Within r2SCAN meta-GGA, a near-interface O vacancy with F incorporated in an amorphous Al₂O₃/bixbyite In₂O₃(001) stack (1.9 Å into the amorphous Al2O3 from interface 1) (remark: one site in one model; shallow levels aren't counted) is found to have a stable charge across the gap of bixbyite In2O3 of 1 e.